Simulation summary

[PBEsol] (Ca, Ta)-codoped w-AlN with Ca on 8.33% and Ta on 4.17% of cation sites, stress-free, one quasi-random Al42Ca4Ta2N48 cell (remark: the same calculation in r2SCAN+rVV10 missed its lab check): optical permittivity perpendicular to c = 4.89, optical permittivity along c = 5.14
[r2SCAN+rVV10] w-Al0.75Sc0.25N:La with La at 16.7% of cation sites, stress-free, one quasi-random Al28Sc12La8N48 cell (remark: this method missed its lab check): optical permittivity perpendicular to c = 5.69, optical permittivity along c = 5.79
[HSE06] (Mg, Ge)-codoped w-GaN with Mg on 16.7% and Ge on 16.7% of cation sites, stress-free, one quasi-random Ga32Mg8Ge8N48 cell (remark: the same calculation in r2SCAN+rVV10 missed its lab check): optical permittivity perpendicular to c = 4.99, optical permittivity along c = 5.12
[r2SCAN] wurtzite GaN with Gd on 16.7% of the cation sites, (0001) film at -3% biaxial strain, one quasi-random Ga40Gd8N48 cell (remark: the same calculation in r2SCAN+rVV10 missed its lab check): optical permittivity perpendicular to c = 5.74, optical permittivity along c = 6.03
[r2SCAN+rVV10] wurtzite AlN with Sr on 4.17% of the cation sites and Ti on 4.17% of the cation sites, stress-free, one quasi-random Al44Sr2Ti2N48 cell (remark: this method missed its lab check): optical permittivity perpendicular to c = 4.49, optical permittivity along c = 4.70
[r2SCAN+rVV10] w-Al0.75Sc0.25N with 12.5% Ti and 4.17% compensating vacancies on the cation sublattice, stress-free, one quasi-random Al28Sc12Ti6N48 cell (remark: this method missed its lab check): optical permittivity perpendicular to c = 5.39, optical permittivity along c = 5.78
[r2SCAN] (Sr, Hf)-codoped w-GaN with Sr on 12.5% and Hf on 12.5% of cation sites, stress-free, one quasi-random Ga36Sr6Hf6N48 cell (remark: the same calculation in r2SCAN+rVV10 missed its lab check): optical permittivity perpendicular to c = 5.88, optical permittivity along c = 6.00
[HSE06] w-Ga0.75Sc0.25N:Y with Y at 4.17% of cation sites, stress-free, one quasi-random Ga34Sc12Y2N48 cell (remark: the same calculation in r2SCAN+rVV10 missed its lab check): optical permittivity perpendicular to c = 5.37, optical permittivity along c = 5.48
[r2SCAN] w-Al0.75Sc0.25N with 6.25% Si and 2.08% compensating vacancies on the cation sublattice, (0001) film at +2% biaxial strain, one quasi-random Al32Sc12Si3N48 cell (remark: the same calculation in r2SCAN+rVV10 missed its lab check): optical permittivity perpendicular to c = 4.82, optical permittivity along c = 5.04
[r2SCAN+rVV10] w-GaN:B with B at 20.8% of cation sites, stress-free, one quasi-random Ga38B10N48 cell (remark: this method missed its lab check): optical permittivity perpendicular to c = 5.33, optical permittivity along c = 5.58
[r2SCAN] (Mg, Hf)-codoped w-Al0.75Sc0.25N with Mg on 8.33% and Hf on 8.33% of cation sites, stress-free, one quasi-random Al28Sc12Hf4Mg4N48 cell (remark: the same calculation in r2SCAN+rVV10 missed its lab check): optical permittivity perpendicular to c = 5.01, optical permittivity along c = 5.30
[r2SCAN] (Sr, Ti)-codoped w-GaN with Sr on 8.33% and Ti on 8.33% of cation sites, stress-free, one quasi-random Ga40Sr4Ti4N48 cell (remark: the same calculation in r2SCAN+rVV10 missed its lab check): optical permittivity perpendicular to c = 5.89, optical permittivity along c = 6.14
[HSE06] (Li, Ta)-codoped w-AlN with Li on 16.7% and Ta on 16.7% of cation sites, stress-free, one quasi-random Al32Li8Ta8N48 cell (remark: the same calculation in r2SCAN+rVV10 missed its lab check): optical permittivity perpendicular to c = 4.94, optical permittivity along c = 5.32
[r2SCAN] wurtzite ZnO doped with Mg (25% of all cation sites), with the dopants restricted to alternating c-planes, stress-free, Zn36Mg12O48 cell (remark: the same calculation in r2SCAN+rVV10 missed its lab check): optical permittivity perpendicular to c = 3.80, optical permittivity along c = 3.83
[r2SCAN+rVV10] w-GaN:Dy with Dy at 25% of cation sites, stress-free, one quasi-random Ga36Dy12N48 cell (remark: this method missed its lab check): optical permittivity perpendicular to c = 5.96, optical permittivity along c = 6.03
[PBEsol] (Mg, Zr)-codoped w-AlN with Mg on 25% and Zr on 25% of cation sites, stress-free, one quasi-random Al24Mg12Zr12N48 cell (remark: the same calculation in r2SCAN+rVV10 missed its lab check): optical permittivity perpendicular to c = 5.72, optical permittivity along c = 6.07